{"formula": "interstitial O in a stack with an a-Al2O3 dielectric and Pt(111) top and bottom electrodes", "case": "interface 1, 1.2 Å from the electrode's surface plane, 9.9×10¹³ /cm²", "xc": "r2SCAN", "remark": "one site in one model; not checked against measurements", "E^f at E_F of the metal electrode, vs. O2 molecules [eV]": -0.99}
{"formula": "Cl on O's site in a stack of orthorhombic Hf0.5Zr0.5O2 between W(001) electrodes with 6.0 more O per nm²", "case": "1.5 Å from the outermost electrode layer at interface 1, site with 1 W + 2 Zr nearest neighbours, areal density 7.5×10¹³ cm⁻²", "xc": "HSE06", "remark": "one site in one model; the defect moves or rebonds away from this site; not checked against measurements", "formation energy at the metal gate Fermi level, chemical potentials from Cl2 and O2 molecules [eV]": 3.27}